First-principles data

* SnZr3C [Pm-3m, no. 221], (110)-oriented surface: DFT (r2SCAN) surface energy γ 1.6 J/m2
* Rh2HoGe2 [I4/mmm, no. 139], (103)-oriented surface: DFT (r2SCAN) surface energy γ 1.3 J/m2
* OsPS [P21/c, no. 14], (100)-oriented surface: DFT (r2SCAN) surface energy γ 1.3 J/m2
* Cu2Al2TeS3 [C2], (101) surface: DFT (r2SCAN) surface energy γ 0.5 J/m2